Calculated properties

When monoclinic Mo3WTe2S2Se4 (space group Pm) (superlattice with a 2 + 2 repeat) is calculated with r2SCANh, the theoretical band gap is 1.0 eV.